one-shot HSE06 on r2SCAN+rVV10 orbitals and geometries run on unsupported (100) nanosheet comprising 6 cationic layers of orthorhombic Pca21-HfO2, polar c direction, nothing adsorbed, each 51 Å² 1×2 cell with 1 O vacancy and 2 Lu in place of Hf, Lu in the second cation plane from the top (remark: the same calculation in r2SCAN+rVV10 missed its lab check; the doped film is only metastable with the dopants in the middle; includes a rearrangement of a face with the dopants in the middle) finished: E(Lu at site) − E(Lu at mid-film), negative if favorable = -0.136 eV per Lu